With DFT (PBEsol), we obtain for BaAg₂InSn (space group Imm2, no. 44) a volume of 26.0 Å³ per atom.
Calculations on SrCa₂Zn₉ (space group R3̄m, no. 166) with DFT (PBEsol) yield a volume of 18.4 Å³ per atom.